| crystal | system | functional | remark | segregation energy from a substitutional site in bulk Cu (negative if bound) [eV] |
|---|---|---|---|---|
| In at the Σ9 (221)[1-10] symmetric tilt grain boundary in fcc Cu | substituting on the most open Cu site, one solute atom per 0.77 nm² | r²SCAN | this method missed its lab check | -0.33 |